With rev-vdW-DF2//r2SCAN+rVV10, we obtain for the reaction [C2H5O]* + MoF6 → F* + [C2H5O]MoF5 at a full inhibitor layer of ethanol (bound by EtOH → C2H5O* + ½ H2; 6.7 per nm²) on bare W(110) (1.48 nm² cell) (remark: not checked against measurements) a reaction energy with the products still adsorbed, referenced to the separated reactants of -0.87 eV and an E(separated products) − E(separated reactants) of -0.23 eV.
Calculations on the reaction O-H* + HfCl4 → O-HfCl3* + HCl at a full inhibitor layer of butanethiol (bound by BuSH + OH* → C4H9S* + H2O; 3.8 per nm²), less one molecule per cell, on (1̄11) facet of monoclinic HfO₂ bearing 2.3 terminal and 2.3 bridging hydroxyl (OH) groups per square nanometer (slab cell with a surface area of 1.31 nm²) with optB88-vdW//r2SCAN+rVV10 (remark: not checked against measurements) yield a reaction energy with the products still adsorbed, referenced to the separated reactants of -1.23 eV and an E(separated products) − E(separated reactants) of -0.81 eV.
Calculations on the reaction [C4H10O3P]H* + Ru(EtCp)2 → [C4H10O3P]Ru(EtCp)* + EtCpH (Ru(EtCp)2 = bis(ethylcyclopentadienyl)ruthenium) at a full inhibitor layer of butylphosphonic acid (bound by BuPO3H2 + OH* → PC4H10O3* + H2O; 3.8 per nm²) on disordered RuO2 layer on Ru(0001), with 3.8 OH per nm² (a model of ruthenium's native oxide) (1.57 nm² cell) with r2SCAN+rVV10 (remark: not checked against measurements; a spectator ligand has slipped on or left its metal; one patch of a glass that a learned potential made) yield a reaction energy with the products still adsorbed, referenced to the separated reactants of 1.59 eV.
With optB88-vdW//r2SCAN+rVV10, we obtain for the reaction O-H* + RuO4 → O-RuO3(OH)* on (3 OH + 1 H₂O) per 4 top Ga atoms on GaN(0001) (slab cell with a surface area of 1.05 nm²) (remark: not checked against measurements; other bonds change too; the polar slab has an unscreened field; the slab has a lower form) an E(adsorbed products) − E(separated reactants), with the surface annealed of 0.31 eV.
Calculations on the reaction [C2H3O2]* + MoO2Cl2 → Cl* + [C2H3O2]MoO2Cl* at a full inhibitor layer of acetic acid (bound by AcOH + OH* → C2H3O2* + H2O; 4.1 per nm²) on amorphous MoO₃ with 4.1 × 10¹⁴ OH/cm² (model of Mo native oxide) (slab cell with a surface area of 1.46 nm²) with optB88-vdW//r2SCAN+rVV10 (remark: not checked against measurements; one patch of a glass that a learned potential made; the reference layer relaxed to a lower form) yield a reaction energy with the products still adsorbed, referenced to the separated reactants of -0.81 eV.
Calculations on the reaction SiMe3(NMe2) → SiMe3* + NMe2* (SiMe3(NMe2) = (dimethylamino)trimethylsilane) on bare β-Mo2N(001) (slab cell with a surface area of 1.44 nm²) with rev-vdW-DF2//r2SCAN+rVV10 (remark: not checked against measurements; its electronic state is in doubt; r2SCAN+rVV10's magnetism here may be an artefact; the path was followed in a higher electronic state; the slab has a lower form) yield a reaction energy with the products still adsorbed, referenced to the separated reactants of -1.26 eV.
With r2SCAN+rVV10, we obtain for the reaction N-H* + Ir(MeCp)(chd) → N-Ir(MeCp)(chd·H)* (Ir(MeCp)(chd) = (1,3-cyclohexadiene)(methylcyclopentadienyl)iridium) on amorphous Si₃N₄ with 4.3 NH₂ and 4.3 NH per 100 Å² of surface (slab cell with a surface area of 1.16 nm²) (remark: not checked against measurements; its edge-sharing tetrahedra may be unusually reactive; one patch of a glass that a learned potential made; the slab has a lower form) an E(adsorbed products) − E(separated reactants), with the surface annealed of 0.08 eV.
Calculations on the reaction MoCl5 → MoCl4* + Cl* at a full inhibitor layer of 3-hexyne (bound by hexyne + H* → C6H11*; 2.8 per nm²) on wurtzite CoO(0001) with 5.7 bridging OH per nm² (a model of native cobalt oxide) (slab cell with a surface area of 1.40 nm²) with HSE06-D3(BJ)//r2SCAN+rVV10 (remark: not checked against measurements) yield a reaction energy with the products still adsorbed, referenced to the separated reactants of -0.55 eV.
With optB88-vdW//r2SCAN+rVV10, we obtain for the reaction Hf(NMe2)4 → C8H23HfN4* + H* (by C-H scission; Hf(NMe2)4 = tetrakis(dimethylamido)hafnium) at a full inhibitor layer of aniline (bound by aniline → C6H6N* + H*; 3.6 per nm²), less one molecule per cell, on clean CoSi₂(111) whose top three atomic planes are Si, Co and Si, in that order (slab cell with a surface area of 1.10 nm²) (remark: not checked against measurements) a reaction energy with the products still adsorbed, referenced to the separated reactants of -0.45 eV.
Calculations on the reaction [C4H9S]* + Al(iBu)3 → iBu* + [C4H9S]Al(iBu)2 (Al(iBu)3 = triisobutylaluminium) at a full inhibitor layer of butanethiol (bound by BuSH → C4H9S* + ½ H2; 5.7 per nm²), less one molecule per cell, on clean (0001) facet of Ru (slab cell with a surface area of 1.57 nm²) with optB88-vdW//r2SCAN+rVV10 (remark: not checked against measurements) yield a reaction energy with the products still adsorbed, referenced to the separated reactants of 0.41 eV.
Calculations on the reaction Hf(NMe2)4 → HfC6H18N3* + C2H6N* (Hf(NMe2)4 = tetrakis(dimethylamido)hafnium) at a full inhibitor layer of (dimethylamino)trimethylsilane (bound by SiMe3(NMe2) → SiC3H9* + C2H6N*; 1.1 per nm²) on Mo(110)-(2×1)-O (0.5 ML, threefold hollow sites) (slab cell with a surface area of 1.82 nm²) with optB88-vdW//r2SCAN+rVV10 (remark: not checked against measurements; the inhibitors move aside, over an unknown barrier) yield a reaction energy with the products still adsorbed, referenced to the separated reactants of -1.50 eV.
With r2SCAN+rVV10, we obtain for the reaction Ru(acac)2(CO)2 → C12H13O6Ru* + H* (by C-H scission, with the H going to the surface's N; Ru(acac)2(CO)2 = bis(acetylacetonato)dicarbonylruthenium) at a full inhibitor layer of aniline (bound by aniline → C6H6N* + ½ H2; 4.5 per nm²), less one molecule per cell, on bare TiN(100) surface (slab cell with a surface area of 1.78 nm²) (remark: not checked against measurements) a reaction energy with the products still adsorbed, referenced to the separated reactants of 0.99 eV.
Calculations on the reaction O-H* + MoF6 → O-MoF5* + HF on hydroxylated rutile SnO2(110), with 4.7 terminal OH and 4.7 bridging OH per nm² (1.29 nm² cell) with optB88-vdW//r2SCAN+rVV10 (remark: not checked against measurements; sensitive to the slab's thickness) yield an energy of the separated products relative to the separated reactants, with surface annealing of -0.38 eV.
With r2SCAN+rVV10, we obtain for the reaction C2H5O* + H2O → EtOH + OH* at a full inhibitor layer of ethanol (bound by EtOH + OH* → C2H5O* + H2O; 4.5 per nm²) on hydroxylated m-ZrO₂(1̄11), bridging OH coverage 4.5 nm⁻² (slab cell with a surface area of 1.33 nm²) (remark: this method missed its lab check on layers' densities and losses; other bonds change too) an E(separated products) − E(separated reactants) of 0.30 eV and a product desorption energy of 0.69 eV.
With r2SCAN+rVV10, we obtain for the reaction MoCl5 → MoCl4* + Cl* at a full inhibitor layer of (dimethylamino)trimethylsilane (bound by SiMe3(NMe2) + H* → SiC3H9* + C2H7N; 2.8 per nm²) on hydroxylated wurtzite ZnO(0001), with 5.6 bridging OH per nm² (1.44 nm² cell) (remark: not checked against measurements; in the adsorbed product the ligand only bridges to the surface; the polar slab has an unscreened field) a reaction energy with the products still adsorbed, referenced to the separated reactants of -0.49 eV.
Calculations on the reaction Si-H* + Ru(acac)2(CO)2 → Si-Ru(acac)(CO)2* + Hacac (Ru(acac)2(CO)2 = bis(acetylacetonato)dicarbonylruthenium) on 2×1-reconstructed Si(100) with both atoms of each dimer terminated by one H apiece (slab cell with a surface area of 2.36 nm²) with HSE06-D3(BJ)//r2SCAN+rVV10 (remark: not checked against measurements) yield a reaction energy with the products still adsorbed, referenced to the separated reactants of -0.94 eV, an E(separated products) − E(separated reactants) of -0.99 eV and a product desorption energy of -0.05 eV.
With rev-vdW-DF2//r2SCAN+rVV10, we obtain for the reaction O-[C10H23Si]* + MoO2Cl2 → O-MoOCl2(O[C10H23Si])* at a full inhibitor layer of (dimethylamino)dimethyl(octyl)silane (bound by SiMe2(nOct)(NMe2) + H* → SiC10H23* + C2H7N; 2.7 per nm²) on amorphous Al₂O₃ film surface with an areal OH density of 7.2/nm² (slab cell with a surface area of 1.11 nm²) (remark: not checked against measurements; one patch of a glass that a learned potential made; the slab has a lower form) a reaction energy with the products still adsorbed, referenced to the separated reactants of -0.61 eV.
Calculations on the reaction Ru(EtCp)2 → C14H17Ru* + H* (by C-H scission; Ru(EtCp)2 = bis(ethylcyclopentadienyl)ruthenium) at a full inhibitor layer of thiophene (bound by thiophene → C4H3S* + ½ H2; 4.7 per nm²) on clean (111) facet of Cu (slab cell with a surface area of 1.48 nm²) with optB88-vdW//r2SCAN+rVV10 (remark: not checked against measurements; the inhibitors move aside, over an unknown barrier) yield a reaction energy with the products still adsorbed, referenced to the separated reactants of 1.25 eV.
Calculations on the reaction O-H* + Ru(EtCp)2 → O-Ru(EtCp)* + EtCpH (Ru(EtCp)2 = bis(ethylcyclopentadienyl)ruthenium) at a full inhibitor layer of octylphosphonic acid (bound by OctPO3H2 + OH* → PC8H18O3* + H2O; 4.1 per nm²), less one molecule per cell, on amorphous SiO₂ film surface with an areal OH density of 4.1/nm² (slab cell with a surface area of 1.45 nm²) with r2SCAN+rVV10 (remark: not checked against measurements; one patch of a glass that a learned potential made; the reference layer relaxed to a lower form; the slab has a lower form) yield a reaction energy with the products still adsorbed, referenced to the separated reactants of 1.37 eV.
With ωB97M-V//r2SCAN+rVV10, we obtain for the reaction C4H10O3P* + H* → C4H10 + HO3P* at a full inhibitor layer of butylphosphonic acid (bound by BuPO3H2 + OH* → PC4H10O3* + H2O; 1.4 per nm²) on amorphous WO₃ with an OH density of 4.1 nm⁻², as a model of native W oxide (slab cell with a surface area of 1.46 nm²) (remark: r2SCAN+rVV10 missed its lab check on layers' densities and losses; one patch of a glass that a learned potential made; other bonds change too) a ΔE_rxn to the adsorbed products of 0.75 eV, a ΔE_rxn to the separated products of 1.19 eV and a product desorption energy of 0.43 eV.
Calculations on the reaction [C5H4N]* + MoO2Cl2 → Cl* + [C5H4N]MoO2Cl* at a full inhibitor layer of pyridine (bound by pyridine → C5H4N* + ½ H2; 5.2 per nm²) on bare TaN(100) (cubic, distorted) (slab cell with a surface area of 1.54 nm²) with optB88-vdW//r2SCAN+rVV10 (remark: not checked against measurements; the ideal slab's distortion is peculiar to this cell; the reference layer relaxed to a lower form) yield a reaction energy with the products still adsorbed, referenced to the separated reactants of 1.72 eV.
With HSE06-D3(BJ)//r2SCAN+rVV10, we obtain for the reaction Si-H* + Hf(OtBu)4 → Si-OtBu* + HfH(OtBu)3 (Hf(OtBu)4 = tetrakis(tert-butoxo)hafnium) on 4H-SiC(0001) slab with every top-layer silicon atom terminated by one hydrogen atom (slab cell with a surface area of 1.56 nm²) (remark: not checked against measurements; on the hexagonally stacked one of this polytype's two terraces) a reaction energy with the products still adsorbed, referenced to the separated reactants of -0.25 eV, an E(separated products) − E(separated reactants) of 0.63 eV and a product desorption energy of 0.88 eV.
Calculations on the reaction Ru(dmbd)(CO)3 → C9H9O3Ru* + H* (by C-H scission; Ru(dmbd)(CO)3 = tricarbonyl(2,3-dimethylbutadiene)ruthenium) on bare NiAl(110) surface (slab cell with a surface area of 0.92 nm²) with rev-vdW-DF2//r2SCAN+rVV10 (remark: not checked against measurements; other bonds change too) yield a reaction energy with the products still adsorbed, referenced to the separated reactants of -0.85 eV.
Calculations on the reaction RuCp2 → C10H9Ru* + H* (by C-H scission; RuCp2 = bis(cyclopentadienyl)ruthenium) on clean (010) surface of orthorhombic NiSi (Pnma, b < a and b < c) (slab cell with a surface area of 1.13 nm²) with rev-vdW-DF2//r2SCAN+rVV10 (remark: not checked against measurements; the slab has a lower form) yield a reaction energy with the products still adsorbed, referenced to the separated reactants of -1.38 eV.
With optB88-vdW//r2SCAN+rVV10, we obtain for the reaction O-[C5H13O2Si]* + MoCl5 → O-MoCl4* + [C5H13O2Si]Cl at a full inhibitor layer of trimethoxy(propyl)silane (bound by Si(nPr)(OMe)3 + H* → SiC5H13O2* + CH4O; 1.6 per nm²) on amorphous Ta2O5 with 4.7 OH per nm² (1.27 nm² cell) (remark: not checked against measurements; one patch of a glass that a learned potential made; the slab has a lower form) a reaction energy with the products still adsorbed, referenced to the separated reactants of -0.73 eV and an E(separated products) − E(separated reactants) of -0.04 eV.
With r2SCAN+rVV10, we obtain for the reaction RuCp2 → C10H9Ru* + H* (by C-H scission; RuCp2 = bis(cyclopentadienyl)ruthenium) on bare TiC(100) surface (slab cell with a surface area of 1.21 nm²) (remark: not checked against measurements) an E(adsorbed products) − E(separated reactants), with the surface annealed of -1.48 eV.